First-principles data

Compound  Symmetry  System  Functional  Remark  Result  measured
H2N–Si–Si–F dimers at +2% strain  -  -  r2SCAN ΔSCF with a full core hole  -  ΔEB(N 1s) -0.27 eV  -
NC–Si(O)(O)–CH2–Si–OH surface dimer (strain ε = +0.5%)  -  -  PBE  -  ΔE(strain + steric) 0.74 eV per dimer; IE 5.87 eV  -
Ca2Ru3IrSi4  P4_2/mcm, no. 132  -  r2SCAN  -  net magnetization 0.00 μB/atom  -
W3Se2Br2  P-1  -  HSE06  -  computed smallest valence-to-conduction band separation at the same k-point 2.27 eV  -
(0001) CsSrY2Te4 surface  R-3m, no. 166  -  PBE  -  vacuum work function 1.58 eV  -
Hg3Te2Cl2  I213  -  r2SCAN+rVV10  -  net magnetization 0.00 μB/atom  -
(100) CsCl-type IrGa surface  -  -  r2SCAN  -  surface energy 1.42 J/m^2  -
lithium metasilicate  Cmc2_1, no. 36  -  r2SCAN  -  electronic contribution to the dielectric constant from r2SCAN 2.56  -
Gd2PtAl6Ge4  R-3m, no. 166  -  r2SCAN  -  atomic volume 20.1 Å^3/atom  -
ScGaO3  P6_3cm, no. 185  -  HSE06  -  computed smallest valence-to-conduction band separation at the same k-point 5.11 eV  -
(11-23) CoAl3O6 surface  R-3, no. 148  nonmagnetic calculation  r2SCAN  -  surface energy 2.31 J/m^2  -
hole carrier in the corundum phase of In2O3 with applied lattice strains of 0% and −1.2%  -  -  Ours   (PBEsol+U)  -  energy lowering from the delocalized to the self-trapped state 0.846 eV; Ea (hopping) 0.428 eV; optical ionization energy 2.18 eV  -
Tm2BC2  I4/mmm, no. 139  -  r2SCAN  -  heat of formation -0.66 eV/atom  -
VCr2B4  Immm, no. 71  hydrogen interstitial  r2SCAN  -  single-atom hydrogen binding energy in the host -0.86 eV; volume change on inserting one H atom 3.2 Å3; change in the cell's net magnetic moment due to a single hydrogen interstitial 0.02 Bohr magnetons  -
NaBaP7  P2_1/m, no. 11  -  HSE06  -  computed smallest valence-to-conduction band separation at the same k-point 2.40 eV  -
(11-22) WC-type ruthenium monoboride surface  -  -  r2SCAN  -  vacuum work function 4.37 eV  -
Sr2SnP2  Pnma, no. 62  -  r2SCAN+rVV10  -  formation energy ΔEcp relative to the most competing phases 81 meV atom⁻¹  -
NV⁻ in diamond  -  -  r2SCAN hyperfine tensor  -  dipolar hf parameter b (¹³C, C1) 28.6 MHz  -
InP/SiGe (cation first, ε = −1% in SiGe)  -  -  PBEsol  -  magnitude of ε_barrier 6.45 %  -
Lu2MgNiCd  Cmcm, no. 63  hydrogen interstitial  r2SCAN  -  single-atom hydrogen binding energy in the host 1.28 eV; volume change on inserting one H atom 0.1 Å3; change in the cell's net magnetic moment due to a single hydrogen interstitial 1.04 Bohr magnetons  -
HfO2: polar orthorhombic HfO2 with 1 Si added, and 1 Hf and 2 O removed, in charge state +2, structure 30d966  -  -  Ours   (PBEsol)  -  energy relative to the initial configuration -0.53 eV  -
matlockite (lead chlorofluoride)  -  -  r2SCAN+rVV10  -  theoretical density 7.24 g cm⁻³; formation energy ΔEcp relative to the most competing phases -47 meV atom⁻¹; E_coh 3.86 eV/atom  density 7.05 g/cm³ (matlockite)
Ca4AsCl5  Cmmm, no. 65  -  r2SCAN+rVV10  -  net magnetization 0.00 μB/atom  -
Pb4OF6  P42/nmc  -  r2SCAN  -  atomic volume 19.0 Å^3/atom  -
LiIrSe2  P63/mmc  -  r2SCAN  -  atomic volume 19.3 Å^3/atom  -
ZrCuSiP  P4/nmm, no. 129  -  r2SCAN  -  net magnetization 0.00 μB/atom  -
(110) B2 TmMg surface  -  -  r2SCAN  -  surface energy 1.10 J/m^2  -
C-doped Al30Ga16B2N48 under −2% strain  -  -  HSE (32% exact exchange)  -  ΔE_mix (unstrained binary reference) 128 meV per cation  -
Sb in Cu at 320 °C and −1.5 GPa  -  -  PBEsol  positive pressure is hydrostatic tension  solute-vacancy binding energy Eb 0.483 eV; activation barrier for impurity exchange with a neighbouring vacancy 0.459 eV  -
Sr2NiO4  I4/mmm, no. 139  -  r2SCAN+U  -  net magnetization 0.00 μB/atom  -
Gd2ScO4Cl  I4mm, no. 107  -  r2SCAN  -  heat of formation -3.52 eV/atom  -
(001) Sr2Pd6Tl surface  C2/m, no. 12  -  r2SCAN  -  vacuum work function 3.31 eV  -